Calculated properties

| crystal | space group | system | theory | result | observed |
|---|---|---|---|---|---|
| chalcopyrite CuInS2 | - | P = 3 GPa | DFT-HSE06 | theoretical band-gap energy 1.33 eV | CuInS2 (chalcopyrite, I-42d) at ambient pressure: band gap 1.53 eV (300 K) |
| monoclinic Ba4Y3LuO10 | Cm | - | DFT-PBEsol | formation enthalpy -3.16 eV atom⁻¹ | - |